{"compound": "low-density amorphous structure of InGaZnO4 at 4.75 grams per cubic centimetre", "system": "Zn atom (bonded to 4 O at 1.92 to 2.07 Å), defect-free, quenched sample 7", "method": "LAK on r²SCAN geometries", "remark": "such values missed their lab check; a learned potential made the glass", "quadrupole coupling C_Q of ⁶⁷Zn [MHz]": 45.4}